First-principles data

r2SCAN+rVV10 gives the etch step (*O)2(*SiF)SiF + F(g) → (*O)2SiF2 + *SiF• (F• breaking the Si-Si dimer bond; O inserted in two of its back bonds) on F-terminated Si(100)-(2×1), one F per dimer atom (1.18 nm² supercell) (remark: this method missed its lab check on barriers; no saddle was found; semilocal DFT tends to lower or remove radicals' barriers) a reaction barrier with respect to the path's starting point of 0.00 eV.
r2SCAN+rVV10 gives the etch step H2O2(g) → H2O (near the surface, with no covalent bond to it) + O (on the site's neighbour Si and a further Ge), with the surface's Si-Ge parted (the first reaction of H2O2 near the Si-Si back bond of (*Ge)(*GeH)(*Si)SiH) on Si0.5Ge0.5(100)-(2×1):H (one H per dimer atom) (near the site: one Si that starts bonded to Si at 2.36, Si at 2.36, Si at 2.39 and Ge at 2.41 Å, 1.22 nm² cell) (remark: this method missed its lab check on barriers; another bond may react more easily; one random arrangement of the alloy) a reaction barrier measured from the adsorbed initial state of 0.70 eV, a transition-state energy relative to the separated reactants of 0.39 eV, a reverse barrier of 4.63 eV and a ΔE‡_overall (maximum of Ej − Ei with state j after state i) of 0.70 eV.
ωB97M-V//r2SCAN+rVV10 gives the etch step (*CH2)2(*O)SiF + HF(g) + NH3(g) → (*CH2)(*O)SiF2 + *CH3 + NH3(g) (HF breaking the Si-C back bond, with NH3 as the proton's relay; CH2 in place of two of the site's O neighbours) on α-cristobalite SiO2(101) with 4.9 ≡Si-OH per nm² (one OH per surface Si bearing it) (1.63 nm² supercell) (remark: r2SCAN+rVV10 missed its lab check on barriers; a higher saddle may lie on the way; the saddle covers only a later part of the step) a reaction barrier with respect to the adsorbed reactant of 1.96 eV and a transition-state energy relative to the separated reactants of 0.57 eV.
r2SCAN+rVV10 predicts that the reaction Zn(C2H5)2(g) → ZnC2H5* + C2H5* (dissociative adsorption; ZnC2H5 goes to the As atom and C2H5 to the In atom) at two bonded surface atoms (bare In and bare As) on clean InAs (110) (1.57 nm² supercell) (remark: this method missed its lab check on barriers) has an activation energy with respect to the adsorbed reactant of 0.36 eV, a transition-state energy relative to the separated reactants of -0.65 eV, a reverse barrier of 0.57 eV and an overall barrier height, largest energy difference between any state and a later, higher one of 0.36 eV.
HSE06-D3(BJ)//r2SCAN+rVV10 gives the etch step F2(g) → F (on a further Ge) + F (on a further H), with the surface's Ge-Ge and Ge-H parted, which frees HF, with the surface's Ge-Ge formed (the first reaction of F2 near the Ge-Ge back bond of (*Ge)(*GeH)GeF2; once the site has reacted with 1 HF) on Ge(110) with a single hydrogen atom chemisorbed on each first-layer germanium atom (cell area 1.36 nm²) (remark: r2SCAN+rVV10 missed its lab check on barriers; another bond may react more easily; its electronic state is in doubt; the saddle may be that of another motion) a reaction barrier measured from the adsorbed initial state of 0.01 eV, a transition-state energy relative to the separated reactants of -0.05 eV, a reverse barrier of 5.23 eV and a ΔE‡_overall (maximum of Ej − Ei with state j after state i) of 0.01 eV.
ωB97M-V//r2SCAN+rVV10 predicts that the reaction O-AlMeCl* + H2O → O-AlCl(OH)* + CH4 (co-reactant's ligand exchange; following O-H* + AlMe2Cl → O-AlMeCl* + CH4; the grafted Al is bonded to one O and one OH of the surface) on hydroxylated monoclinic HfO2(-111) surface with terminal and bridging OH densities of 2.3 and 2.3 nm⁻², respectively (1.31 nm² supercell) (remark: r2SCAN+rVV10 missed its lab check on barriers; a higher saddle may lie on the way; a lower path may exist; the barrier may be largely the molecule's release from another site) has an activation energy with respect to the adsorbed reactant of 1.97 eV, a transition-state energy relative to the separated reactants of 0.54 eV and a reverse barrier from the adsorbed products of 2.24 eV.
RPBE//r2SCAN+rVV10 gives the etch step *GaCl + *N + HF(g) + HF(g) → *GaCl-F + *N-H + HF(g), where F is shared with Ga and Ga (HF splitting its H-F bond over GaCl and N, with a second HF as the proton's relay) on GaN(0001):Cl (3 Cl per 4 top Ga) (starting geometry around one N atom: N-Ga bonds of 1.93, 1.94, 1.95 and 1.98 Å, in a cell of 1.05 nm²) (remark: not checked against measurements; a higher saddle may lie on the way; other bonds change too; the polar slab has an unscreened field; the saddle covers only a later part of the step) a reaction barrier with respect to the adsorbed reactant of 1.95 eV, a transition-state energy relative to the separated reactants of 2.25 eV and an Ea,overall (largest rise from any state to a later one, incl. desorption) of 2.25 eV.
HSE06-D3(BJ)//r2SCAN+rVV10 predicts that the reaction O-H* + CoCp(CO)2 → O-Co(CO)2* + CpH (first ligand exchange) on hydroxylated α-Al2O3(0001) with 15.3 bridging OH/nm² (1.37 nm² supercell) (remark: r2SCAN+rVV10 missed its lab check on barriers) has an activation energy with respect to the adsorbed reactant of 2.90 eV, a transition-state energy relative to the separated reactants of 2.03 eV and a reverse barrier from the adsorbed products of 0.18 eV.
HSE06-D3(BJ)//r2SCAN+rVV10 predicts that the reaction N-SiHCl2* + N → N-SiCl2* + NH (hydrogen abstraction by a radical; following N-H* + SiHCl3 → N-SiHCl2* + HCl; the grafted Si is bonded to one NH of the surface) on (0001) surface of β-Si3N4 covered with NH2 (6.0 nm⁻²) and NH (6.0 nm⁻²) (cell area 1.50 nm²) (remark: not checked against measurements) has a ΔE‡ relative to the adsorbed reactants of 0.49 eV, a transition-state energy relative to the separated reactants of 0.40 eV, a reverse barrier from the adsorbed products of 0.33 eV and an overall ΔE‡ including the desorption step (greatest rise from any state to any that follows it) of 0.49 eV.